DFT results

Task: estimate the MACE-MPA-0 (machine-learned potential) result for PtLaGe [P6$_3$/mmc].
Answer: volume per atom 23.5 Å³/atom